Simulation summary

compound & space group & case & theory & remark & formation energy [eV] \\
\hline
Sc4AsTe4 & C2/m & neutral Te vacancy (4-fold site), 27-atom cell, from the pure elements & PET-MAD-S 1.6 (machine-learned potential) & - & 3.45 \\
Fe3 Ni7 Pd1 Pt1 & Pmm2, #25 & neutral Pt vacancy (V_Pt), 48-atom cell, from the pure elements & r2SCAN+rVV10 & doubtful: it includes the strain energy of another functional's geometry & 2.54 \\
Ga1 Ir3 La2 & R-3m, #166 & neutral La-on-Ga antisite defect (La_Ga), 24-atom cell, from the pure elements & PBEsol & - & 2.20 \\
ordered Ba2AuAs0.5P0.5 & P2/m, #10 & neutral Cu in an interstitial position (Cu_i), 32-atom cell, from the pure elements & PBEsol & - & 0.35 \\